formula  symmetry  case  functional  computed lowest direct band-gap energy E_dir [eV]  experiment
ordered Ga0.75Al0.25As  P3m1  -0.75% uniaxial deformation along [0001]  PBE+D3+SOC  0.637  Ga0.75Al0.25As (alloy, F-43m): band gap = 1.81 eV (film, 300 K, direct, reflectivity)